Computed values

* F solute at the fcc Rh Σ5 (001) twist boundary, Rh-site substitution, solute areal density 1.38 nm⁻²: DFT (r2SCAN) shortest F-Rh distance 2.07 Å, Bader charge of the F solute -0.68 e, expansion normal to the boundary, relative to the clean one -0.02 Å